DFT results

[PBEsol] Cs4HfZrI7Br5 (P1): ΔE_mix vs. R-3m Cs4HfZrI12 and R-3m Cs4HfZrBr12 = 5.705 meV atom⁻¹